TiN (100), bare, reaction C4H12NSi* → CH3* + C3H9NSi* at a full inhibitor layer of bis(dimethylamino)dimethylsilane (bound by SiMe2(NMe2)2 → SiC4H12N* + C2H6N*; 1.1 per nm²), slab cell with a surface area of 1.78 nm²; r2SCAN+rVV10; dTS(Si–C) of the bond cleaved in the reaction: 2.56 Å; lower bound for the imaginary normal-mode frequency of the first-order saddle point: 243 cm^-1; zero-point energy correction to the activation energy: -0.05 eV
a-Si3N4 slab terminated by NH2 (4.3 nm⁻²) and NH (4.3 nm⁻²), reaction Ru(tmm)(CO)3 → Ru(tmm)(CO)2* + CO (Ru(tmm)(CO)3 = tricarbonyl(trimethylenemethane)ruthenium) at a full inhibitor layer of 1,2-ethanedithiol (bound by ethanedithiol + NH2* → C2H5S2* + NH3; 3.4 per nm²), less one molecule per cell,, slab cell with a surface area of 1.16 nm²; optB88-vdW//r2SCAN+rVV10 (remark: not checked against measurements; an unconfirmed saddle; its edge-sharing tetrahedra may be unusually reactive; one patch of a glass that a learned potential made; the reference layer relaxed to a lower form; the slab has a lower form); apparent barrier (transition state vs. separated reactants): 1.07 eV; transition-state destabilization by the inhibitor (positive if raised), inhibited minus uninhibited surface at their respective best sites: 0.36 eV
bare W(110) slab, tetrakis(ethylmethylamido)hafnium adsorbed on a full inhibitor layer of aniline (bound by aniline → C6H6N* + ½ H2; 2.7 per nm²), slab cell with a surface area of 1.48 nm²; transition-state theory on optB88-vdW//r2SCAN+rVV10 (remark: not checked against measurements; with estimated vibrations); activation energy for molecular desorption from the Arrhenius equation at 250 °C: 1.12 eV; log10 of the rate coefficient for molecular desorption in s⁻¹ at 150 °C: 7.1; log10 of the rate coefficient for molecular desorption in s⁻¹ at 250 °C: 9.7; log10 of the rate coefficient for molecular desorption in s⁻¹ at 350 °C: 11.4
Ru(0001) with 1 ML of H in fcc hollow sites, tetrakis(dimethylamido)hafnium adsorbed, slab cell with a surface area of 1.01 nm²; r2SCAN+rVV10 (remark: not checked against measurements); molecular adsorption energy (negative if bound): -1.17 eV
amorphous TiO2 with 4.1 OH per nm², carrying the product of O-H* + Mo(MeCp)(CO)2(NO) → O-Mo(CO)2(NO)* + MeCpH, reaction Mo(CO)2(NO)* + H2 → Mo(CO)(NO)(H2)* + CO, 1.46 nm² cell, gas at 10 Pa; transition-state theory on rev-vdW-DF2//r2SCAN+rVV10 (remark: not checked against measurements; one patch of a glass that a learned potential made; with estimated vibrations); log10 of the net turnover frequency in s⁻¹ at 150 °C, neglecting competing reactions: -20.0; log10 of the net turnover frequency in s⁻¹ at 250 °C, neglecting competing reactions: -15.7; log10 of the net turnover frequency in s⁻¹ at 350 °C, neglecting competing reactions: -12.8; log10 of the net turnover frequency in s⁻¹ at 450 °C, neglecting competing reactions: -10.7
clean C54-TiSi2(001), reaction C4H12NSi* → CH3* + C3H9NSi* at a full inhibitor layer of bis(dimethylamino)dimethylsilane (bound by SiMe2(NMe2)2 → SiC4H12N* + C2H6N*; 1.3 per nm²), slab cell with a surface area of 1.57 nm²; transition-state theory on optB88-vdW//r2SCAN+rVV10 (remark: r2SCAN+rVV10 missed its lab check on layers' densities and losses; the slab has a lower form; with estimated vibrations); Ea(forward, 250 °C) in the Arrhenius rate law: 1.03 eV; base-10 logarithm of the forward rate constant in s⁻¹ at 250 °C: 2.9; log10(forward TOF / s⁻¹) at 250 °C, without the back reaction: 2.9
disordered RuO2 layer on Ru(0001), with 3.8 OH per nm² (a model of ruthenium's native oxide), carrying the product of O-H* + RuO4 → O-RuO3(OH)*, reaction RuO3(OH)* + H2 → (RuO3(OH)·H2)* (with its H-H bond parted), 1.57 nm² periodic slab, gas held at 10 Pa; transition-state theory on optB88-vdW//r2SCAN+rVV10 (remark: not checked against measurements; its electronic state is in doubt; one patch of a glass that a learned potential made; the reference surface relaxed to a lower form; the surface rearranged as it relaxed); Arrhenius activation energy of the reaction from the adsorbed state at 250 °C: 0.86 eV; log10 of the rate constant from the adsorbed state in s⁻¹ at 250 °C: 4.3; base-10 logarithm of the reverse rate coefficient in s⁻¹ at 250 °C: -9.9; log10 of the reaction probability at 250 °C: -11.8
native oxide of tungsten, modeled as amorphous WO3 with 4.1 OH per nm², reaction Mo(MeCp)(CO)2(NO) → Mo(MeCp)(CO)(NO)* + CO (Mo(MeCp)(CO)2(NO) = dicarbonyl(methylcyclopentadienyl)(nitrosyl)molybdenum), slab cell with a surface area of 1.46 nm²; r2SCAN+rVV10 (remark: this method missed its lab check on barriers; a lower path may exist; one patch of a glass that a learned potential made); activation barrier relative to the adsorbed state: 1.41 eV; apparent barrier (transition state vs. separated reactants): 0.53 eV
bare Cu(111), reaction CCTBA → Co2(CO)5(C6H10)* + CO* (CCTBA = dicobalt hexacarbonyl tert-butylacetylene) at a full inhibitor layer of aniline (bound by aniline → C6H6N* + ½ H2; 5.4 per nm²), less one molecule per cell,, 1.48 nm² cell, gas at 10 Pa; transition-state theory on r2SCAN+rVV10 (remark: not checked against measurements; a higher saddle may lie on the way; a product has no bond to the surface, and might desorb; a surface atom is drawn up, over an unknown barrier; an unconfirmed saddle; the product can fall back, so it assumes a further step that takes 1 s; with estimated vibrations); log10 of the net turnover frequency in s⁻¹ at 150 °C, neglecting competing reactions: -28.0; log10 of the net turnover frequency in s⁻¹ at 250 °C, neglecting competing reactions: -25.1; log10 of the net turnover frequency in s⁻¹ at 350 °C, neglecting competing reactions: -23.3
SiOCH model surface of methylated a-SiO2 (2.8 Si-CH3/nm², 1.4 OH/nm²), bis(1-dimethylamino-2-propoxo)copper adsorbed, slab cell with a surface area of 1.45 nm²; ωB97M-V//r2SCAN+rVV10 (remark: not checked against measurements; one patch of a glass that a learned potential made; the slab may have a lower form); molecular adsorption energy (negative if bound): -1.43 eV
bare Mo(110) slab, reaction [C8H18O3P]* + MoO2Cl2 → Cl* + [C8H18O3P]MoO2Cl* at a full inhibitor layer of octylphosphonic acid (bound by OctPO3H2 → PC8H18O3* + ½ H2; 5.9 per nm²), 1.54 nm² periodic slab, gas held at 10 Pa; transition-state theory on rev-vdW-DF2//r2SCAN+rVV10 (remark: not checked against measurements; a structure isn't fully relaxed; from a constrained structure, not a true saddle; its electronic state is in doubt; with estimated vibrations); log10 of the rate constant from the adsorbed state in s⁻¹ at 400 °C: -25.1
non-crystalline HfO2 with 6.7 surface OH groups per square nanometer, reaction O-H* + HfCp(OMe)3 → O-Hf(C5H5)(OMe)2* + MeOH (HfCp(OMe)3 = (cyclopentadienyl)trimethoxohafnium) at a full inhibitor layer of (dimethylamino)trimethylsilane (bound by SiMe3(NMe2) + H* → SiC3H9* + C2H7N; 2.5 per nm²), 1.19 nm² periodic slab, gas held at 10 Pa; transition-state theory on r2SCAN+rVV10 (remark: not checked against measurements; one patch of a glass that a learned potential made; with estimated vibrations); log10 of the net turnover frequency in s⁻¹ at 150 °C, neglecting competing reactions: -9.4; log10 of the net turnover frequency in s⁻¹ at 250 °C, neglecting competing reactions: -9.0; log10 of the net turnover frequency in s⁻¹ at 350 °C, neglecting competing reactions: -8.7
NiAl (110), bare, bis(ethylcyclopentadienyl)ruthenium adsorbed on a full inhibitor layer of aniline (bound by aniline → C6H6N* + ½ H2; 4.3 per nm²), slab cell with a surface area of 0.92 nm²; transition-state theory on rev-vdW-DF2//r2SCAN+rVV10 (remark: not checked against measurements; with estimated vibrations); activation energy for molecular desorption from the Arrhenius equation at 250 °C: 0.58 eV; log10 of the rate coefficient for molecular desorption in s⁻¹ at 150 °C: 11.3; log10 of the rate coefficient for molecular desorption in s⁻¹ at 250 °C: 12.7
(2×1)-reconstructed Si(100) with each dimer capped by one OH and one H (OH groups all on the same side of the row), reaction O-H* + HfCp(NMe2)3 → O-Hf(NMe2)3* + CpH (HfCp(NMe2)3 = (cyclopentadienyl)tris(dimethylamido)hafnium), 1.18 nm² periodic slab, gas held at 10 Pa; transition-state theory on rev-vdW-DF2//r2SCAN+rVV10 (remark: this method missed its lab check on sticking probabilities; a higher saddle may lie on the way; a lower path may exist; with estimated vibrations); log10 of the net turnover frequency in s⁻¹ at 150 °C, neglecting competing reactions: -4.3; log10 of the net turnover frequency in s⁻¹ at 250 °C, neglecting competing reactions: -4.1; log10 of the net turnover frequency in s⁻¹ at 350 °C, neglecting competing reactions: -3.9; log10 of the net turnover frequency in s⁻¹ at 450 °C, neglecting competing reactions: -3.8
amorphous Al2O3 with 7.2 OH per nm², reaction Si2H6 → SiH2(SiH3)* + H* (with one of the surface's OH pulled off it and onto the Si, so that the unit has no bond to the surface), 1.11 nm² cell; HSE06-D3(BJ)//r2SCAN+rVV10 (remark: r2SCAN+rVV10 missed its lab check on barriers; a lower path may exist; includes a surface proton's move; one patch of a glass that a learned potential made; the saddle may be that of another motion; the slab has a lower form); activation barrier relative to the adsorbed state: 1.45 eV
amorphous MoO3 with 4.1 OH per nm² (a model of molybdenum's native oxide), reaction O-H* + Ru(cymene)(chd) → O-Ru(chd)(cymene·H)* (Ru(cymene)(chd) = (1,3-cyclohexadiene)(p-cymene)ruthenium), 1.46 nm² cell; optB88-vdW//r2SCAN+rVV10 (remark: r2SCAN+rVV10 missed its lab check on barriers; a lower path may exist; a spin crossing wasn't calculated; a structure isn't fully relaxed; its electronic state is in doubt; one patch of a glass that a learned potential made); activation barrier relative to the adsorbed state: 1.75 eV; apparent barrier (transition state vs. separated reactants): -0.38 eV